According to DFT-PBEsol, a (001)-oriented surface of PtCu5 in No. 10 (12.5 Å thick) has a surface energy γ of 1.8 J m-2.
According to DFT-r2SCAN, a (111)-oriented surface of Ni6In2N in No. 225 (17.3 Å thick) has a surface energy γ of 1.3 J m-2.
According to EAM (force field), a (010)-oriented surface of FePd2Ni6 in No. 12 (3.6 Å thick) has a surface energy γ of 1.8 J m-2.
According to PET-OMat-S (machine-learned potential), the (010) surface of RuNi5 in Pmmn (3.7 Å film) has a surface energy γ of 2.3 J m-2.
At the DFT-PBEsol level, a (100)-oriented surface of LiBaBi in No. 129 (7.5 Å thick) shows a surface energy γ of 0.6 J m-2.
At the DFT-PBEsol level, a (11-20)-oriented surface of LaSF in No. 187 (8.2 Å thick) shows a surface energy γ of 0.8 J m-2.
In the lab, Ta (Im-3m) shows a mean surface energy of 2.5 J/m² (solid-vapor, at the melting point). At the DFT-PBEsol level, a (311)-oriented surface of Ta in No. 229 (6.4 Å thick) shows a surface energy γ of 3.0 J m-2.
At the DFT (LDA) level, the (100) surface of Mo3Al8 in C2/m (9.0 Å film) (remark: doubtful: it includes the strain energy of another functional's geometry) shows a surface energy γ of 2.5 J m-2.
At the DFT-PBEsol level, a (010)-oriented surface of Bi2InSbTe6 in No. 44 (6.3 Å thick) shows a surface energy γ of 0.2 J m-2.
According to optPBE-vdW, a (110)-oriented surface of FePd2Cu in No. 123 (3.8 Å thick) (remark: doubtful: it includes the strain energy of another functional's geometry) has a surface energy γ of 1.7 J m-2.
At the rSCAN level, a (110)-oriented surface of CuAsO4 in No. 109 (9.0 Å thick) (remark: doubtful: it includes the strain energy of another functional's geometry) shows a surface energy γ of 0.5 J m-2.
At the SevenNet-l3i5 (machine-learned potential) level, a (100)-oriented surface of AgBiSF2 in No. 63 (7.6 Å thick) (remark: doubtful: the cells may differ in a second way, such as a distortion that only some of them made, so their differences needn't come from the stated change) shows a surface energy γ of 0.2 J m-2.